crystal; system; method; remark; off-centre shift of rhodium relative to the lattice site [Å]
α-Ge; Rh on a lattice site (Rh_Ge), charge -1; r²SCAN; rough, as its electronic state depends on the k-points; 0.20